| Formula | Space group | System | Method | Remark | Result |
|---|---|---|---|---|---|
| CO adsorbed on Si/Ti-terminated Ti5Si3(0001) | - | - | rev-vdW-DF2 | this method missed its lab check; the program warned about an electronic state | ΔE_ads (negative for stable adsorption) -2.62 eV; formation energy referenced to gas-phase CH4, H2O and H2 0.13 eV |
| rutile TiO2 | P42/mnm | Pt on Ti's site, charge +2, spin 1, about C1 symmetry, nucleus: O with 1 Pt at 1.91 Å and 2 Ti at 2.14 to 2.16 Å, with the most spin, mean of 2 alike | r2SCAN on HSE06 geometries | in a test radical the isotropic part was over 25% off the all-electron value | Fermi contact hyperfine coupling a_iso of ¹⁷O -28.7 MHz; electron–nuclear dipolar coupling constant T for ¹⁷O (A∥ = A_iso + 2T) -36.0 MHz |
| sublimation Ti2(iPr-amd)2Cl6(s) → Ti2(iPr-amd)2Cl6(g) | - | molecular crystal, space group P21/c, 2 formula units per primitive cell | r2SCAN+rVV10//rev-vdW-DF2 | the same calculation in rev-vdW-DF2 missed its lab check on differences between like compounds | electronic sublimation energy (no vibrational corrections) 191.8 kJ/mol; ΔH_sub(298 K) 188.8 kJ/mol |
| gaseous Ni(iPr-amd) | - | name: (N,N'-diisopropylacetamidinato)nickel | G0W0@ωB97X-D3(BJ)//ωB97X-D3(BJ) | not checked against measurements | EB of occupied level 37 (numbered from the HOMO, degenerate levels grouped) 26.3 eV; EB of occupied level 38 (numbered from the HOMO, degenerate levels grouped) 28.4 eV |
| NbSi2 | P6222 | Ge on Si's site, rich limits set by the pure elements or spontaneous vacancies, ignoring other compounds | optB86b-vdW on r2SCAN geometries | not checked against measurements | heat of solution of bulk germanium at the Nb-rich limit -0.45 eV; heat of solution of bulk germanium at the Si-rich limit 0.35 eV |
| ScAl | Pm-3m | self-supporting film (orientation (100), thickness 0.51 nm), 3 atomic layers, both faces Al-terminated, 300 K, current along [011] | PBEsol on rescaled r2SCAN geometries | not checked against measurements | ballistic-limit G/W 5.32 G₀/nm; ballistic conductance normalised to cross-sectional area 0.821 ×10¹⁵ S/m²; bulk-normalized ballistic conductance per area 2.15; fraction of bulk conductivity at the same constant scattering time 2.39 |
| NbB2 | P6/mmm | interstitial Pt diffusion | RPBE on r2SCAN geometries | not checked against measurements | in-plane migration barrier, (001) plane 4.39 eV; upper bound on the migration barrier for three-dimensional diffusion 4.45 eV; transition-state solution energy of Pt, highest saddle, vs. elemental bulk Pt 10.86 eV; energy of the true interstitial relative to the lowest-energy configuration, in which it occupies a host site 4.31 eV; migration barrier for purely interstitial diffusion, without occupying a host lattice site 0.07 eV |
| otherwise clean GaAs(001) c(4×4)α | - | reaction C2H5* + H* → C2H6(g) (recombinative desorption) at the two atoms of one dimer (Ga-C2H5 and As-H), the dimer is the middle one of its block, 1.28 nm² cell | r2SCAN+rVV10 | not checked against measurements; the surface rearranged as it relaxed | E_rxn to fully separated products -0.17 eV; energy change of reaction up to the adsorbed products -0.45 eV; energy of desorption of the gaseous product 0.27 eV |
| beta-Ga2O3 | C2/m | S on O's site, charge +3, spin 1/2, on the O site with 3 Ga at a mean 1.91 Å, about C1 symmetry, nucleus: Ga with 5 O at 1.89 to 2.03 Å and 1 S at 2.51 Å, 2.51 Å from the atom with the most spin | HSE06 | this charge is never the stable one; the sign means little, as η is near 1 | ⁶⁹Ga nuclear quadrupole coupling eQV_zz/h -10.7 MHz; EFG asymmetry parameter η 0.94 |
| hexagonal La2O3 | P-3m1 | Fe on La's site, net spin 4 μB at charge -1 and 3 μB at charge -2 | HSE06 | it has rearranged away from the named sites; such values missed their lab check | relaxation energy in charge state -1, from the equilibrium geometry of charge state -2 1.69 eV |
| amorphous In-Ga-Zn oxide (In:Ga:Zn = 3:1:1) | - | O atom (bonded to 3 In; 2.66 Å from the defect) at interstitial H (charge -1; as H on metal; nearest metals In at 1.9 Å, In at 2.2 Å, Ga at 2.8 Å, Zn at 2.9 Å and In at 2.9 Å) | r2SCAN | not checked against measurements; a learned potential made the glass; usually not the lowest form at this charge; without the cell's charged background, about 0.2 eV higher per unit of positive charge; with the core hole its sign may differ | initial-state chemical shift of the O 1s binding energy from its mean in the defect-free film -0.16 eV; O 1s binding energy shift in the initial-state approximation, relative to the same atom without the defect -0.15 eV |
| Hf0.5Zr0.5O2 (polar orthorhombic, No. 29) doped with Mg and W on 6.25% and 6.25% of the cation sites respectively | - | stress-free, one quasi-random Hf14Zr14Mg2W2O64 cell | r2SCAN | - | mean static relative permittivity at constant strain 24.8; κ along the long axis a (static, fixed strain) 20.9; clamped static relative permittivity along b 27.0; static relative permittivity εr along the polar c-axis at constant strain 26.4 |